Hf0.5Zr0.5O2 (polar orthorhombic Pca2₁) doped with Sb on 12.5% of the cation sublattice and charge-balanced by vacancies on 3.12% of O sites, stress-free, one quasi-random Hf14Zr14Sb4O62 cell, single domain, axis 1 the long one and 3 along the polarization as counted from fluorite by DFT (PBEsol) (remark: not checked against measurements) → piezoelectric modulus e31 -1.98 C/m2, piezoelectric modulus e32 -1.74 C/m2, piezoelectric modulus e15 -0.61 C/m2, piezoelectric modulus e24 0.69 C/m2
Li and P co-doped wurtzite GaN (8.33% and 8.33% of cation sites, respectively), stress-free, one quasi-random Ga40Li4P4N48 cell, single domain by DFT (PBEsol) (remark: not checked against measurements) → piezoelectric modulus e31 -0.43 C/m2, piezoelectric modulus e15 -0.25 C/m2, piezoelectric stress constant e31,f of a clamped thin film -0.55 C/m2
Ti-substituted Pca2₁ ZrO2, 6.25% of cation sites, (001) film at -3% biaxial strain, one quasi-random Zr30Ti2O64 cell, single domain, axis 1 the long one and 3 along the polarization as counted from fluorite by DFT (r2SCAN) (remark: not checked against measurements) → piezoelectric modulus e31 -1.03 C/m2, piezoelectric modulus e32 -2.33 C/m2, piezoelectric modulus e15 -0.08 C/m2, piezoelectric modulus e24 0.96 C/m2
polar orthorhombic (Pca21) ZrO2 with Y on 6.25% of the cation sites, Ga on 6.25% of the cation sites and compensating vacancies on 3.12% of the O sites, stress-free, one quasi-random Zr28Y2Ga2O62 cell, single domain, axis 1 the long one and 3 along the polarization as counted from fluorite by DFT (PBEsol) (remark: not checked against measurements) → piezoelectric modulus e31 0.54 C/m2, piezoelectric modulus e32 -1.33 C/m2, piezoelectric modulus e15 0.01 C/m2, piezoelectric modulus e24 0.89 C/m2
polar orthorhombic (Pca21) Hf0.5Zr0.5O2 with La on 6.25% of the cation sites and P on 6.25% of the cation sites, stress-free, one quasi-random Hf14Zr14La2P2O64 cell, single domain, axis 1 the long one and 3 along the polarization as counted from fluorite by r²SCAN+rVV10 (remark: not checked against measurements; the polar phase is strongly distorted; a more distorted form of the stress-free polar phase is lower) → piezoelectric modulus e31 -0.03 C/m2, piezoelectric modulus e32 -5.06 C/m2, piezoelectric modulus e15 0.33 C/m2, piezoelectric modulus e24 0.28 C/m2
ZrO2 (polar orthorhombic Pca2₁) doped with Ba on 6.25% of the cation sublattice and charge-balanced by vacancies on 3.12% of O sites, (001) film at -2% biaxial strain, one quasi-random Zr30Ba2O62 cell, single domain, axis 1 the long one and 3 along the polarization as counted from fluorite by DFT (r2SCAN) (remark: not checked against measurements) → piezoelectric modulus e31 -1.00 C/m2, piezoelectric modulus e32 -2.24 C/m2, piezoelectric modulus e15 -0.15 C/m2, piezoelectric modulus e24 0.62 C/m2
HfO2 (polar orthorhombic Pca2₁) doped with Y on 12.5% of the cation sublattice and charge-balanced by vacancies on 3.12% of O sites, (111) film at +2% biaxial strain, one quasi-random Hf28Y4O62 cell, single domain, axis 1 the long one and 3 along the polarization as counted from fluorite by DFT (LDA) (remark: not checked against measurements; the polar phase is strongly distorted) → piezoelectric modulus e31 -0.41 C/m2, piezoelectric modulus e32 -1.08 C/m2, piezoelectric modulus e15 0.18 C/m2, piezoelectric modulus e24 0.97 C/m2
polar o-Hf0.5Zr0.5O2 (Pca2_1) with a cation sublattice that is 12.5% W and 6.25% vacant, the vacancies compensating the W, stress-free, one quasi-random Zr14Hf12W4O64 cell, single domain, axis 1 the long one and 3 along the polarization as counted from fluorite by DFT (LDA) (remark: not checked against measurements) → piezoelectric modulus e31 -3.25 C/m2, piezoelectric modulus e32 -1.44 C/m2, piezoelectric modulus e15 -0.51 C/m2, piezoelectric modulus e24 0.27 C/m2
ZrO2 (polar orthorhombic Pca2₁) doped with Sr on 6.25% of the cation sublattice and charge-balanced by vacancies on 3.12% of O sites, (001) film at -2% biaxial strain, one quasi-random Zr30Sr2O62 cell, single domain, axis 1 the long one and 3 along the polarization as counted from fluorite by DFT (LDA) (remark: not checked against measurements) → piezoelectric modulus e31 -0.14 C/m2, piezoelectric modulus e32 -2.39 C/m2, piezoelectric modulus e15 0.06 C/m2, piezoelectric modulus e24 0.71 C/m2
Hf0.5Zr0.5O2 (polar orthorhombic Pca2₁) doped with Y on 12.5% of the cation sublattice and charge-balanced by vacancies on 3.12% of O sites, stress-free, one quasi-random Hf14Zr14Y4O62 cell, single domain, axis 1 the long one and 3 along the polarization as counted from fluorite by DFT (r2SCAN) (remark: not checked against measurements) → piezoelectric modulus e31 -0.20 C/m2, piezoelectric modulus e32 -1.07 C/m2, piezoelectric modulus e15 0.16 C/m2, piezoelectric modulus e24 0.71 C/m2
Hf0.25Zr0.75O2 (polar orthorhombic Pca2₁) doped with Gd on 12.5% of the cation sublattice and charge-balanced by vacancies on 3.12% of O sites, stress-free, one quasi-random Zr21Hf7Gd4O62 cell, single domain, axis 1 the long one and 3 along the polarization as counted from fluorite by hybrid DFT (HSE06) (remark: not checked against measurements; the polar phase is strongly distorted; a more distorted form of the stress-free polar phase is lower; linear only in small strains) → piezoelectric modulus e31 -1.15 C/m2, piezoelectric modulus e32 -0.88 C/m2, piezoelectric modulus e15 0.06 C/m2, piezoelectric modulus e24 0.92 C/m2
polar orthorhombic (space group No. 29) HfO2 co-substituted with Gd (12.5% of cation sites) and Si (6.25% of cation sites) plus compensating O-site vacancies (3.12% of O sites), stress-free, one quasi-random Hf26Gd4Si2O62 cell, single domain, axis 1 the long one and 3 along the polarization as counted from fluorite by DFT (LDA) (remark: not checked against measurements; the polar phase is strongly distorted) → piezoelectric modulus e31 -1.47 C/m2, piezoelectric modulus e32 -1.37 C/m2, piezoelectric modulus e15 -0.03 C/m2, piezoelectric modulus e24 0.73 C/m2
polar orthorhombic (Pca21) ZrO2 with Ga on 12.5% of the cation sites and F on 6.25% of the anion sites, stress-free, one quasi-random Zr28Ga4O60F4 cell, single domain, axis 1 the long one and 3 along the polarization as counted from fluorite by DFT (LDA) (remark: not checked against measurements) → piezoelectric modulus e31 -1.72 C/m2, piezoelectric modulus e32 -2.70 C/m2, piezoelectric modulus e15 -0.08 C/m2, piezoelectric modulus e24 0.97 C/m2
Ti-substituted Pca2₁ HfO2, 18.8% of cation sites, stress-free, one quasi-random Hf26Ti6O64 cell, single domain, axis 1 the long one and 3 along the polarization as counted from fluorite by DFT (PBEsol) (remark: not checked against measurements) → piezoelectric modulus e31 -3.42 C/m2, piezoelectric modulus e32 -2.30 C/m2, piezoelectric modulus e15 -0.79 C/m2, piezoelectric modulus e24 0.76 C/m2
wurtzite GaN with 16.7% B on the cation sublattice, (0001) film at +1% biaxial strain, one quasi-random Ga40B8N48 cell, single domain by r²SCAN+rVV10 (remark: not checked against measurements; linear only in small strains) → piezoelectric modulus e31 0.07 C/m2, piezoelectric modulus e15 -0.08 C/m2, piezoelectric stress constant e31,f of a clamped thin film 0.54 C/m2
Hf0.5Zr0.5O2 (polar orthorhombic Pca2₁) doped with Be on 3.12% of the cation sublattice and charge-balanced by vacancies on 1.56% of O sites, (001) film at -2% biaxial strain, one quasi-random Zr16Hf15BeO63 cell, single domain, axis 1 the long one and 3 along the polarization as counted from fluorite by DFT (r2SCAN) (remark: not checked against measurements) → piezoelectric modulus e31 -0.84 C/m2, piezoelectric modulus e32 -1.64 C/m2, piezoelectric modulus e15 -0.05 C/m2, piezoelectric modulus e24 0.81 C/m2